DFT results

| crystal | symmetry | theory | shear modulus [GPa] | Young's modulus [GPa] |
|---|---|---|---|---|
| Fe9F29 | P63/m | r²SCAN+U | 27 | 57 |